[HSE06 on r2SCAN geometries] Si(111):H (1 H per top Si) after H → Br exchange at 5.2 sites/nm², recoil ejection of SiBr from the surface, kick along the outward normal to the group SiBr as a whole, which has 3 Si-Si bonds to the surface and whose Si lies 2.23 Å below the highest atom, 1.15 nm² cell at 0 K (remark: the same calculation in r2SCAN missed its lab check on differences between elements' cohesive energies): frozen-fragment dissociation energy for loss of neutral SiBr = 6.23 eV
[PBEsol on r2SCAN geometries] α-quartz SiO2(0001) with 9.7 geminal silanols per nm², then modified (added HCl: 0.7 per nm²), recoil ejection of HCl from the surface, kick along the outward normal to the group HCl as a whole, which has no covalent bonds to the surface and whose Cl is outermost, 1.44 nm² cell at 0 K (remark: not checked against measurements): frozen-fragment dissociation energy for loss of neutral HCl = 0.62 eV
[HSE06 on r2SCAN geometries] Si0.5Ge0.5(100)-(2×1), with one H on each dimer atom, then modified (added HCl: 0.8 per nm²), recoil ejection of SiH2 from the surface, kick along the outward normal to the group SiH2 as a whole, which has 2 Si-Si bonds to the surface and whose Si lies 1.84 Å below the highest atom, 1.22 nm² cell at 0 K (remark: not checked against measurements): frozen-fragment dissociation energy for loss of neutral SiH2 = 5.09 eV
[RPBE on r2SCAN geometries] bare α-Al2O3(0001), recoil ejection of O from the surface, kick along the outward normal to the O atom, which has 3 O-Al bonds to the surface and lies 0.14 Å below the highest atom, 1.37 nm² cell at 0 K (remark: not checked against measurements): vertical dissociation energy for removing a neutral oxygen atom at fixed geometry = 8.45 eV